Simulation summary

We ran rev-vdW-DF2 on the dissociation step *Ru(CO)5 → *Ru(CO)4 + *CO on H/Ru(0001) with 7.5 H atoms per nm² already on the surface (lateral cell area: 1.59 nm²) (remark: this method missed its lab check on clean surfaces' barriers) and found that its ETS − E(gas-phase reactant) is -4.15 eV and its ETS(covered) − ETS(clean), both relative to the gas phase is 0.36 eV. When HCOOH* → HCOO* + H* on acac-precovered Rh(111) (1.9 acac/nm²) (1.57 nm² cell, acac: acetylacetonate) is calculated with rev-vdW-DF2 (remark: this method missed its lab check on clean surfaces' barriers; any barrier to entering the layer is left out), the ETS − E(gas-phase reactant) is -0.53 eV.